DFT results

| Crystal | Symmetry | System | Functional | Result |
|---|---|---|---|---|
| La2Bi | I4/mmm | (001)-oriented surface, La-terminated, with Bi beneath | r2SCAN+rVV10 | change in distance of the outermost La atoms from the slab midplane on relaxation -0.24 Å |
| FeTi4S8 | C2/m | (11-1) surface, ending in 2 S over 2 Ti | DFT (r2SCAN) | change in distance of the outermost S atoms from the slab midplane on relaxation 0.13 Å |
| SrAl4O7 | C2/c | (100)-oriented surface, terminated by a half layer of SrO, with AlO2 beneath | DFT (r2SCAN) | change in distance of the outermost Sr atoms from the slab midplane on relaxation -0.69 Å; change in distance of the outermost O atoms from the slab midplane on relaxation -0.42 Å |
| La5Sn3 | I4/mcm | (211) surface, ending in La over La and La | DFT (r2SCAN) | change in distance of the outermost La atoms from the slab midplane on relaxation -0.44 Å |
| wurtzite-derived ZnTiN2 | - | (110)-oriented surface, TiN-terminated, with N beneath | DFT (r2SCAN) | change in distance of the outermost N atoms from the slab midplane on relaxation 0.11 Å; change in distance of the outermost Ti atoms from the slab midplane on relaxation -0.05 Å |
| TlSbTe2 | R-3m | (10-11)-oriented surface, terminated by a half layer of Tl, with Te beneath | r2SCAN+rVV10 | change in distance of the outermost Tl atoms from the slab midplane on relaxation -0.17 Å |
| Sr2Pt2Cd | Immm | (101) surface, ending in half a plane of Cd over Sr | DFT (r2SCAN) | change in distance of the outermost Cd atoms from the slab midplane on relaxation -0.15 Å |
| Sr2LaTa3O11 | Immm | (001) surface, ending in Sr over 2 O | DFT (r2SCAN) | change in distance of the outermost Sr atoms from the slab midplane on relaxation -0.69 Å |
| K2Sn(NH2)6 | R-3 | (0001) surface, ending in K over 3 H | DFT (r2SCAN) | change in distance of the outermost K atoms from the slab midplane on relaxation -2.07 Å |
| ScIn(BO3)2 | R-3 | (01-12)-oriented surface, terminated by a half layer of O, with a half layer of B2O2, a half layer of O and ScIn beneath | DFT (r2SCAN) | change in distance of the outermost O atoms from the slab midplane on relaxation -1.88 Å |
| Pd5Ge | C2/m | (110)-oriented surface, Pd-terminated, with Pd and Pd beneath | DFT (r2SCAN) | change in distance of the outermost Pd atoms from the slab midplane on relaxation -0.20 Å |
| HoMgSn | I4/mmm | (110)-oriented surface, terminated by a half layer of Mg, with HoSn beneath | DFT (r2SCAN) | change in distance of the outermost Mg atoms from the slab midplane on relaxation -0.16 Å |
| NpAl2 | Fd-3m | (100)-oriented surface, terminated by a half layer of Al, with Np beneath | DFT (r2SCAN) | change in distance of the outermost Al atoms from the slab midplane on relaxation -0.12 Å |
| PdPt3Cu2 | P-3m1 | (10-10)-oriented surface, PtCu-terminated, with PdPt beneath | DFT (r2SCAN) | change in distance of the outermost Pt atoms from the slab midplane on relaxation -0.17 Å; change in distance of the outermost Cu atoms from the slab midplane on relaxation -0.35 Å |
| ordered Mg0.8Cd0.2S | P3m1 | (11-20)-oriented surface, Mg4CdS5-terminated, with Mg4CdS5 beneath | DFT (r2SCAN) | change in distance of the outermost Mg atoms from the slab midplane on relaxation -0.39 Å; change in distance of the outermost Cd atoms from the slab midplane on relaxation -0.30 Å |
| Na3Ca3InP4 | P63mc | (10-10)-oriented surface, Ca-terminated, with 2 Na beneath | DFT (r2SCAN) | change in distance of the outermost Ca atoms from the slab midplane on relaxation -0.25 Å |
| Pt2Sn3 | P63/mmc | (10-10)-oriented surface, terminated by a half layer of Sn, with PtSn beneath | DFT (r2SCAN) | change in distance of the outermost Sn atoms from the slab midplane on relaxation -0.39 Å |
| LaZrNi2Ge2 | P-3m1 | (10-11) surface, ending in half a plane of Zr over Ni | DFT (r2SCAN) | change in distance of the outermost Zr atoms from the slab midplane on relaxation -0.52 Å |
| Al4SnO7 | Pmn21 | (110)-oriented surface, Al-terminated, with O beneath | DFT (r2SCAN) | change in distance of the outermost Al atoms from the slab midplane on relaxation -1.24 Å |
| Zr2S | Pnnm | (100)-oriented surface, terminated by a half layer of S, with Zr, S, Zr, Zr, Zr, ZrS, Zr, Zr, ZrS, Zr, Zr, Zr, S, Zr and 2 S beneath | DFT (r2SCAN) | change in distance of the outermost S atoms from the slab midplane on relaxation -0.17 Å |
| Ca3In2As4 | Pnnm | (100)-oriented surface, terminated by a half layer of Ca, with In beneath | r2SCAN+rVV10 | change in distance of the outermost Ca atoms from the slab midplane on relaxation -0.29 Å |
| arsenopyrite FeAsS | - | (100)-oriented surface, As-terminated, with Fe beneath | DFT (r2SCAN) | change in distance of the outermost As atoms from the slab midplane on relaxation -0.08 Å |
| BiScO3 | C2/c | (111) surface, ending in half a plane of O over Bi | DFT (r2SCAN) | change in distance of the outermost O atoms from the slab midplane on relaxation -0.09 Å |
| Ba3Pd2Sb4 | C2/m | (100) surface, ending in half a plane of Ba over Sb | r2SCAN+rVV10 | change in distance of the outermost Ba atoms from the slab midplane on relaxation -0.11 Å |